Calculated properties

compound	space group	system	method	result
monoclinic MgAg<sub>8</sub>In<sub>2</sub>(100) slab	C2/m	7.2 Å film	DFT-r2SCAN	surface energy γ 0.85 J/m^2
Fe3Pt2Ni	C2/m	(010) surface, 7.9 Å film	DFT-r2SCAN	work function Φ 4.37 eV
monoclinic La<sub>6</sub>AsP<sub>2</sub>Se<sub>3</sub>	C2/m	neutral P-on-Se antisite defect (PSe) (site 1 of 2), 36-atom cell, from the pure elements	DFT-PBEsol	E<sub>form</sub> 0.94 eV
tetragonal Ag<sub>3</sub>Al<sub>5</sub>	P-4m2	Pd dopant on an Ag site (PdAg) (next to 4 Ag and 8 Al), 1 in 12	r²SCAN+SOC	substitution energy E<sub>sub</sub> -1.53 eV